Computed values

Task: estimate the LC-ωPBE-D3(BJ)/SMD//B3LYP-D4 result for the aqueous oxidation of the Si-P bond of SiH2(OH)-PH2 (a cluster model of phosphorus-doped silicon) by peracetic acid (extra explicit H2O: 3, etchant: 1 mol/L, reaction type: multistep oxidation) (remark: this method missed its lab check; in ωB97M-V/SMD it lies below a neighboring minimum, so is no barrier from that side).
Answer: Gibbs energy of the fifth transition state relative to the separated reactants (Si-P breaks and 2 H transfers, 25 °C) -317.5 kJ/mol

Q: What does ωB97M-V/C-PCM//B3LYP-D4 give for the aqueous cleavage of the Si-N bond of Si(NH2)3-NHSiH3 (a cluster model of silicon nitride) by water (helped by H3PO4) (3 further explicit waters, etchant at 1 mol/L, associative path) (remark: this method missed its lab check)?
A: The relative Gibbs energy of TS5 (H transfer, 25 °C, separated reactants = 0) is -7.4 kJ mol⁻¹, the Gibbs free energy of the fifth intermediate (adduct) relative to the separated reactants at 25 °C is -28.9 kJ mol⁻¹, the G(TS6, Si-N breaking) − G(separated reactants) at 25 °C is -7.4 kJ mol⁻¹ and the free energy of the product complex with respect to the isolated reactants at 25 °C is -101.6 kJ mol⁻¹.

Task: estimate the ωB97M-V/C-PCM//B3LYP-D4 result for the aqueous Ge(SiH$_3$)F$_2$-SiH$_3$ + HF$_2$⁻ reaction (Ge–Si cleavage, SiGe cluster model) (associative attack at 1 molar etchant, with 3 more water molecules included explicitly) (remark: this method missed its lab check; in ωB97M-V/SMD it lies below a neighboring minimum, so is no barrier from that side).
Answer: TS5 Gibbs energy minus the sum of the isolated reactant Gibbs energies (2 H transfers, T = 25 °C) 130.7 kJ mol⁻¹

Q: What does ωB97M-V/SMD//B3LYP-D4 give for the aqueous cleavage of the Si-N bond of Si(NH2)2F-NHSiH3 (a cluster model of silicon nitride) by HF (4 further explicit waters, etchant at 1 mol/L, associative path) (remark: this method missed its lab check; a structure keeps a stray imaginary mode; the vibrations don't confirm a saddle)?
A: The relative Gibbs energy of TS5 (H transfer, 25 °C, separated reactants = 0) is -24.8 kJ mol⁻¹.

Q: What does LC-ωPBE-D3(BJ)/SMD//B3LYP-D4 give for the aqueous Ge(OH)F$_2$-OGe(OH)$_3$ + OH⁻ reaction (Ge–O cleavage, GeO$_2$ cluster model) (associative attack at 1 molar etchant, with 3 more water molecules included explicitly) (remark: this method missed its lab check)?
A: The TS5 Gibbs energy minus the sum of the isolated reactant Gibbs energies (2 H transfers, T = 25 °C) is -40.1 kJ mol⁻¹, the Gibbs free energy of the fifth intermediate (adduct) relative to the separated reactants at 25 °C is -59.0 kJ mol⁻¹, the G(TS6, Ge-O breaking) − G(separated reactants) at 25 °C is -55.5 kJ mol⁻¹ and the free energy of the product complex with respect to the isolated reactants at 25 °C is -91.1 kJ mol⁻¹.

Q: What does PBE0-D3(BJ)/SMD//B3LYP-D4 give for the cleavage of the Ge–O bond by HF in water for the GeF$_3$-OSiH$_3$ cluster model of oxidized SiGe (associative attack at 1 molar etchant, with 3 more water molecules included explicitly) (remark: this method missed its lab check)?
A: The ΔG(TS5, Ge-O breaking) at 25 °C relative to separated reactants is -1.6 kJ mol⁻¹ and the free energy of the product complex with respect to the isolated reactants at 25 °C is -39.4 kJ mol⁻¹.

Q: What does r²SCAN-D4/SMD//B3LYP-D4 give for the aqueous cleavage of the Si-O bond of Si(OSiH3)3-OH (a cluster model of SiO2) by HF with HCl (3 further explicit waters, etchant at 1 mol/L, its parts already together, associative path) (remark: this method missed its lab check)?
A: The ΔG(TS5, Si-O breaking) at 25 °C relative to separated reactants is 38.7 kJ mol⁻¹ and the free energy of the product complex with respect to the isolated reactants at 25 °C is 6.3 kJ mol⁻¹.

Q: What does PBE0-D3(BJ)/SMD//B3LYP-D4 give for the aqueous cleavage of the Si-N bond of Si(NH2)3-NHSiH3 (a cluster model of silicon nitride) by HF with H3PO4 (3 further explicit waters, etchant at 1 mol/L, its parts already together, associative path) (remark: this method missed its lab check)?
A: The relative Gibbs energy of TS5 (H transfer, 25 °C, separated reactants = 0) is -114.5 kJ mol⁻¹, the Gibbs free energy of the fifth intermediate (adduct) relative to the separated reactants at 25 °C is -123.8 kJ mol⁻¹, the G(TS6, Si-N breaking) − G(separated reactants) at 25 °C is -80.4 kJ mol⁻¹ and the free energy of the product complex with respect to the isolated reactants at 25 °C is -129.9 kJ mol⁻¹.